r2SCAN run on NiPd₃Co₂ (P3m1), (112̄0) surface, 6.6 Å film finished: avg. NN distance r_NN = 2.458 Å, film thickness (nucleus to nucleus) = 5.454 Å, minimum atomic pair distance r_min = 2.320 Å
HSE06 run on GaTi₂N MAX phase, indium incorporated on the titanium sublattice (InTi), 6.25% In finished: density of states N(E) averaged over approximately E_F ± 0.4 eV = 0.323 states/eV per atom
TPSS run on Ga₂CrTi₂ (P4/mbm) finished: computed energy gap = 0.00 eV
PBEsol run on SnIr₂U₂ (P4/mbm), neutral tin vacancy defect (VSn), 30-atom cell finished: density of states N(E) averaged over approximately E_F ± 0.4 eV = 2.259 states/eV per atom, spin polarization P close to the Fermi level = 36.82 %, largest on-site spin moment = 0.720 Bohr magnetons
r2SCAN+SOC run on Ru₄Os₅As₆ (R3) finished: computed energy gap = 0.00 eV
mBEEF run on AgCs₂Cl₇ (I4/mmm), (010) surface, 15.1 Å film finished: ionization energy = 7.33 eV
MGGAC run on BaGa4 (I4/mmm), (100) surface, 13.6 Å film finished: workfunction = 3.61 eV
MACE-MPA-0 (machine-learned potential) run on ZnCaSbH (R3m) finished: polycrystalline shear modulus in the Voigt-Reuss-Hill approximation = 29.54 GPa, modulus of elasticity (Hill average) = 71.97 GPa, elastic constant C11 = 78.91 GPa, elastic constant C12 = 27.18 GPa, elastic constant C13 = 17.43 GPa, elastic constant C33 = 101.8 GPa